Computed values

pristine tungsten (110) substrate, surface W atom (bonded to 10 W, and to Si of the adsorbate; 0.1 Å above the adsorbate-free surface's top heavy atom; one of 2 alike) beside reacted SiCl4 (split into ClSi (on W) and 3 × Cl (on W)), adsorption density 0.88 nm⁻²; RPBE ΔSCF on r2SCAN+rVV10 geometries (remark: its lab check passed, but had no case like this; other products may be lower); core-level W 4f7/2 binding energy (from the Fermi level, calibrated to one measured line) 31.24 eV; core-level W 4f7/2 binding-energy shift (relative to the substrate's own line) -0.15 eV
W(001)/o-Hf0.5Zr0.5O2/W(001) capacitor with an excess of 6.0 O/nm², W atom (bonded to 1 O at 2.16 Å and 10 W at 2.73 to 3.28 Å; bonded to the added O; 3.1 Å into the electrode from the electrode's outer plane that the polarization points towards) at interstitial O (3.0 Å into the electrode from the electrode's outer plane that the polarization points towards) in a stack; r2SCAN ΔSCF (remark: atoms' shifts narrowly missed their lab check; one small model of the interface; the stack has a lower, rebuilt form); core-level W 4f7/2 binding energy (from the Fermi level, calibrated to one measured line) 31.36 eV; core-level W 4f binding-energy shift (relative to the mean line inside the electrode without the defect) 0.38 eV
α-cristobalite SiO2(101) with 4.9 single silanols per nm², W atom (in C8H19N2OW; bonded to 2 N and O, and to O of the surface) of the adsorbed product of the step O-W(NtBu)2(NMe2)* + H2O → O-W(NtBu)2(OH)* + HNMe2 (earlier: W(NtBu)2(NMe2)2 binds at O-H and loses NMe2 as HNMe2), coverage 0.61 per nm²; HSE06 ΔSCF on r2SCAN+rVV10 geometries (remark: its lab check passed, but had no case like this; its calibration, in a metal, may not carry over; the product may have lower forms; less sure for a transition metal in a compound); core-level W 4f7/2 binding energy (from the vacuum level of the adsorbate-free surface, calibrated to one measured line) 39.82 eV
clean NiSi(010) (Pnma setting, b the shortest axis), W atom (bonded to O and 4 Cl, and to Si and Ni of the surface) of intact adsorbed WOCl4, adsorption density 0.89 nm⁻²; r2SCAN ΔSCF on r2SCAN+rVV10 geometries (remark: its lab check passed, but had no case like this; the thin slab distorts; the surface is metastable, as it has a lower form; its calibration, in a metal, may not carry over; at best metastable, as a reacted form is lower; less sure for a transition metal in a compound); core-level W 4f7/2 binding energy (from the Fermi level, calibrated to one measured line) 32.66 eV